Calculated properties

Q: What does r²SCAN+rVV10 give for the reaction AsH2C(CH3)3(g) → AsHC(CH3)3* + H* (dissociative adsorption; AsHC(CH3)3 goes to the Ga atom and H to the As atom) at the two atoms of one dimer (bare Ga and bare As) on α phase of the clean GaAs(001)-c(4×4) surface (dimer located midway along its block, lateral cell area 1.28 nm²)?
A: The r(As-Ga), bond formed, in the product geometry is 2.42 angstrom and the r(H-As), bond formed, in the product geometry is 1.51 angstrom.